Simulation summary

PaBaTlS4 (I4mm) by r²SCAN+rVV10 => average electron effective mass 2.80 m0
HAsO2 (Pna21) by r²SCAN+rVV10 => main component Vzz of the EFG tensor at H 3.02 ×10²¹ V/m², EFG asymmetry parameter η at the H site 0.12, magnitude of e²qQ/h at the H site 0.209 MHz, highest ν_NQR(H) 0.163 MHz, main component Vzz of the EFG tensor at As -28.8 ×10²¹ V/m², EFG asymmetry parameter η at the As site 0.23
Zr4HfScGe4 (P4/m) by r2SCAN meta-GGA => Sc 3d orbital occupancy per atom 1.8, Sc 3d-band center vs. EF (occupied states) -1.38 eV, Hf 5d orbital occupancy per atom 3.0, Hf 5d-band center vs. EF (occupied states) -1.59 eV, Zr 4d orbital occupancy per atom 3.1, Zr 4d-band center vs. EF (occupied states) -1.90 eV
MnCu2Zn (Fm-3m) by r2SCAN meta-GGA => m(Mn) 3.84 Bohr magnetons, m(Cu) 0.06 Bohr magnetons, m(Zn) -0.04 Bohr magnetons